r2SCAN meta-GGA run on orthorhombic SrScZn4 intermetallic [Pmmm] finished: density of states within about 0.2 eV of the Fermi level = 0.560 states/eV per atom, shear modulus (Hill average) = 30.25 GPa, Young's modulus (Hill average) = 76.06 GPa, Poisson's ratio (Hill average) = 0.257, longitudinal speed of sound in a polycrystal = 4.144 km/s, transverse speed of sound in a polycrystal = 2.370 km/s
r²SCAN+SOC run on tetragonal CaVPt2Sn intermetallic [I-4m2] finished: density of states within about 0.2 eV of the Fermi level = 0.663 states/eV per atom
DFT (PBEsol) run on orthorhombic La2ZnCu3 intermetallic [Pmm2] finished: density of states within about 0.2 eV of the Fermi level = 0.686 states/eV per atom, shear modulus (Hill average) = 19.01 GPa, Young's modulus (Hill average) = 52.32 GPa, Drude plasma energy (mean over directions) = 4.507 eV, resistivity times mean free path, ρλ (mean over directions) = 13.47 10⁻¹⁶ Ω m², Poisson's ratio (Hill average) = 0.376
r2SCAN meta-GGA run on monoclinic HfTi4Mn intermetallic [C2/m] finished: density of states within about 0.2 eV of the Fermi level = 0.739 states/eV per atom
HSE06 hybrid DFT run on orthorhombic TiNbGe (titanium niobium germanide) [Pmm2] finished: density of states within about 0.2 eV of the Fermi level = 0.415 states/eV per atom
TM run on tetragonal TaNbRu3Co3 intermetallic [P4mm] finished: density of states within about 0.2 eV of the Fermi level = 1.046 states/eV per atom
HSE06 hybrid DFT run on Pd2NiIn4 [R-3m] finished: density of states within about 0.2 eV of the Fermi level = 0.344 states/eV per atom
r2SCAN meta-GGA run on trigonal AgNi2InSb (silver nickel indium antimonide) [P3m1], lattice parameters set to CoNi2InSb values finished: density of states within about 0.2 eV of the Fermi level = 0.314 states/eV per atom, Drude plasma energy (mean over directions) = 5.403 eV, Drude plasma energy (in the basal plane) = 6.079 eV, Drude plasma energy (along c) = 3.697 eV, resistivity times mean free path, ρλ (mean over directions) = 12.92 10⁻¹⁶ Ω m², resistivity times mean free path, ρλ (in the basal plane) = 10.64 10⁻¹⁶ Ω m²
r2SCAN meta-GGA run on tetragonal ordered Zr0.5Ti1.5Ta [P4/mmm] finished: density of states within about 0.2 eV of the Fermi level = 1.545 states/eV per atom, Drude plasma energy (mean over directions) = 4.444 eV, Drude plasma energy (in the basal plane) = 4.693 eV, Drude plasma energy (along c) = 3.898 eV, resistivity times mean free path, ρλ (mean over directions) = 7.886 10⁻¹⁶ Ω m², resistivity times mean free path, ρλ (in the basal plane) = 6.968 10⁻¹⁶ Ω m²
BEEF-vdW run on SrNiSnGe2 [I4mm] finished: density of states within about 0.2 eV of the Fermi level = 0.425 states/eV per atom
rev-vdW-DF2 run on cubic ScCu4Zn intermetallic [F-43m] finished: density of states within about 0.2 eV of the Fermi level = 0.499 states/eV per atom
rev-vdW-DF2+SOC run on rhombohedral SrNiAu2 intermetallic [R3m] finished: density of states within about 0.2 eV of the Fermi level = 0.552 states/eV per atom
r²SCAN+D3(BJ)+SOC run on SnPt2Se6 [P-3m1], +1.5% biaxial strain in the (0001) plane, other dimensions held finished: density of states within about 0.2 eV of the Fermi level = 0.093 states/eV per atom, energy relative to the unstrained cell = 6.210 meV/atom, mean in-plane stress, positive in tension = 2.803 GPa
DFT-LDA run on cubic Fr2CsAuF6 (francium cesium gold fluoride) [Fm-3m] finished: density of states within about 0.2 eV of the Fermi level = 0.937 states/eV per atom
r2SCAN meta-GGA run on orthorhombic Sr2NiP (strontium nickel phosphide) [Amm2] finished: density of states within about 0.2 eV of the Fermi level = 0.721 states/eV per atom, mean Fermi velocity = 2.339 10⁵ m/s, Drude plasma energy (mean over directions) = 2.464 eV, resistivity times mean free path, ρλ (mean over directions) = 23.26 10⁻¹⁶ Ω m²
DFT-LDA run on rhombohedral Sc3S2 (scandium sulfide) [R-3m], +2.25% shear deformation between [11-20] and [0001] finished: density of states within about 0.2 eV of the Fermi level = 0.939 states/eV per atom, energy relative to the unstrained cell = 1.501 meV/atom, shear stress = 1.172 GPa
r2SCAN meta-GGA run on hexagonal Ir2B (iridium boride) [P63/mmc] finished: density of states within about 0.2 eV of the Fermi level = 0.610 states/eV per atom, Drude plasma energy (mean over directions) = 7.624 eV, Drude plasma energy (in the basal plane) = 8.251 eV, Drude plasma energy (along c) = 6.182 eV, resistivity times mean free path, ρλ (mean over directions) = 6.026 10⁻¹⁶ Ω m², resistivity times mean free path, ρλ (in the basal plane) = 5.287 10⁻¹⁶ Ω m²
DFT (PBEsol) run on trigonal Ti2S (titanium sulfide) [P-3m1], lattice parameters set to Hf2S values finished: density of states within about 0.2 eV of the Fermi level = 0.678 states/eV per atom, mean Fermi velocity = 2.091 10⁵ m/s
r2SCAN meta-GGA run on rhombohedral Hf2Zr3Rh intermetallic [R-3m], lattice parameters set to Hf2Ti3Rh values finished: density of states within about 0.2 eV of the Fermi level = 0.897 states/eV per atom, Drude plasma energy (mean over directions) = 3.660 eV, Drude plasma energy (in the basal plane) = 3.457 eV, Drude plasma energy (along c) = 4.036 eV, resistivity times mean free path, ρλ (mean over directions) = 14.14 10⁻¹⁶ Ω m², resistivity times mean free path, ρλ (in the basal plane) = 15.69 10⁻¹⁶ Ω m²
r2SCAN meta-GGA run on tetragonal BaSc2O2 (barium scandium oxide) [I4/mmm] finished: density of states within about 0.2 eV of the Fermi level = 0.369 states/eV per atom, Drude plasma energy (mean over directions) = 1.863 eV, Drude plasma energy (in the basal plane) = 1.927 eV, Drude plasma energy (along c) = 1.725 eV, resistivity times mean free path, ρλ (mean over directions) = 46.51 10⁻¹⁶ Ω m², resistivity times mean free path, ρλ (in the basal plane) = 42.35 10⁻¹⁶ Ω m²
rMS-RPBEl run on D03 Fe3Ga, at 2 GPa finished: density of states within about 0.2 eV of the Fermi level = 1.044 states/eV per atom, mean Fermi velocity = 2.615 10⁵ m/s, spin polarisation near the Fermi level = -57.72 %, largest spin moment on one atom = 2.390 μB [measured: Fe3Ga (Fm-3m) at ambient pressure: ordered moment = 2.18 μB (for Fe, 298 K, site D)]
HSE06 hybrid DFT run on rhombohedral V4Mo3 intermetallic [R-3m] finished: density of states within about 0.2 eV of the Fermi level = 0.724 states/eV per atom
OFR2 run on cubic Ti2NbAu intermetallic [Fm-3m] finished: density of states within about 0.2 eV of the Fermi level = 0.624 states/eV per atom, mean Fermi velocity = 2.988 10⁵ m/s
rev-vdW-DF2 run on LaBiRuAlO6 [R3] finished: density of states within about 0.2 eV of the Fermi level = 0.460 states/eV per atom, spin polarisation near the Fermi level = -87.00 %, largest spin moment on one atom = 0.733 μB